DFT results

Compound & Space group & Theory & Resistivity at 300 K [μΩ cm] \\
\hline
Sr2Pd & I4/mmm & r2SCAN & 19.5 \\
cubic intermetallic Li2PtGa & F-43m, #216 & r2SCAN & 8.7 \\
tetragonal BaRu2P2 (barium ruthenium phosphide) & I4/mmm, #139 & r2SCAN & 21.1 \\
hexagonal Ac2Ni2I (actinium nickel iodide) & P-6m2, #187 & PBEsol & 61.7 \\